Within B3LYP-D4/C-PCM with 12 explicit outer waters, aqueous-phase [Pt(OH)3(H2O)]− (singlet, square-planar structure) is found to have an average platinum–hydroxide bond distance of 2.035 Å, an average Pt–O distance to the coordinated water molecules of 2.094 Å, an avg. no. of H-bonds donated to outer H₂O of 5 and a mean H-bond count with outer waters (solute as acceptor) of 6.
[Pt(OH)6]2− in water (S = 0 state in an octahedral environment) was studied in B3LYP-D4/C-PCM with 12 explicit outer waters, where its average platinum–hydroxide bond distance equals 2.027 Å, its avg. no. of H-bonds donated to outer H₂O equals 6 and its mean H-bond count with outer waters (solute as acceptor) equals 11.3.